Calculated properties

Within r²SCAN+rVV10, a-Se-S-Ge-Sb (24 at.% S, 23 at.% Ge and 11 at.% Sb, balance Se) (remark: a learned potential made the glass; this method failed its lab check; its conductivities tend to be low) is found to have a κ at 300 K in the Allen-Feldman model of 0.150 W/(m·K) and a 300 K thermal diffusivity of 0.115 mm²/s.

amorphous Ge42Se58 was studied in r²SCAN with HSE06's shift (remark: a learned potential made the glass; this method failed a lab check: Tauc gap, between like materials), where its calculated optical gap E$_{opt}$ from Tauc extrapolation equals 1.278 eV.

amorphous silicon phosphorus oxide (P/(Si+P) = 0.25) was studied in r²SCAN+rVV10 (remark: a learned potential made the glass), where its average O Born effective charge Z* equals -1.55 e, its average P Born effective charge Z* equals 3.38 e and its average Si Born effective charge Z* equals 3.27 e.

Within r²SCAN+rVV10, a-Se-Ag-Ge-Sb (18 at.% Ag, 17 at.% Ge and 17 at.% Sb, balance Se) (remark: a learned potential made the glass) is found to have a gravimetric density of 5.652 g/cm³, an E of 26.845 GPa, an average CN of 3.513, an average distance between bonded atoms of 2.623 angstrom and a formation energy per atom (E$_{form}$) of -0.128 eV atom⁻¹.

Within r²SCAN+rVV10, amorphous Si59B23Ti18 oxide (remark: a learned potential made the glass; this method failed its lab check; its conductivities tend to be low) is found to have a κ$_{AF}$(100 K) of 0.418 W/(m·K), a κ$_{AF}$(150 K) of 0.558 W/(m·K), a κ$_{AF}$(200 K) of 0.655 W/(m·K), a κ$_{AF}$(250 K) of 0.726 W/(m·K), a κ$_{AF}$(400 K) of 0.856 W/(m·K) and a κ$_{AF}$(500 K) of 0.904 W/(m·K).

A Br substitutional on O (Br$_{O}$) in a-Sc$_2$O$_3$ (mean over sites) was studied in HSE06 (remark: this method missed its lab check; a learned potential made the glass), where its vertical level position in the gap measured from E$_V$, charge change 0 to +1 equals 3.67 eV and its E$_C$ − E$_t$, vertical transition 0 → +1 equals 1.85 eV.

Within r²SCAN+rVV10, amorphous hafnium niobium oxide (Hf$_{0.95}$Nb$_{0.05}$O$_{2.025}$) (remark: a learned potential made the glass) is found to have a minimum thermal conductivity κ$_{min}$ at 300 K from the Cahill model of 0.95 W/(m·K), a Cahill–Pohl κ$_{min}$ in the high-temperature limit of 1.1 W/(m·K), a longitudinal sound speed c$_L$ of 5.01 km/s and a transverse elastic wave velocity of 2.56 km/s.

amorphous zirconium tantalum oxide (Ta/(Zr+Ta) = 0.35) was studied in r²SCAN+rVV10 (remark: a learned potential made the glass), where its phonon heat capacity C$_v$(100 K) in the harmonic approximation equals 0.151 J g⁻¹ K⁻¹, its phonon heat capacity C$_v$(150 K) in the harmonic approximation equals 0.232 J g⁻¹ K⁻¹, its phonon heat capacity C$_v$(200 K) in the harmonic approximation equals 0.295 J g⁻¹ K⁻¹, its phonon heat capacity C$_v$(250 K) in the harmonic approximation equals 0.343 J g⁻¹ K⁻¹, its phonon heat capacity C$_v$(300 K) in the harmonic approximation equals 0.377 J g⁻¹ K⁻¹ and its phonon heat capacity C$_v$(400 K) in the harmonic approximation equals 0.422 J g⁻¹ K⁻¹.